DFT results

crystal & space group & method & calculated band gap [eV] \\
\hline
Ir$_3$Al & Pm-3m, #221 & DFT-LDA & 0.0 \\